HSE06 on r²SCAN geometries gives an In atom (neighbours O at 2.04, 2.05, 2.12, 2.22 and 2.30 Å; nearest metal Ga at 2.89 Å; 3.99 Å from the defect) at an O vacancy holding one H (charge 0; as H on metal; the missing O was bonded to 2 In and 1 Ga; nearest metals Ga at 1.8 Å, In at 2.0 Å, In at 3.0 Å, Zn at 3.1 Å and In at 3.8 Å) in low-density amorphous InGaZnO4 (4.75 g/cm³) (remark: a learned potential made the glass; this form is never the stable one in HSE06) a net s spin on the atom (in its PAW sphere) of -0.001 electrons, a net p spin on the atom (in its PAW sphere) of -0.001 electrons and a net d spin on the atom (in its PAW sphere) of 0.000 electrons.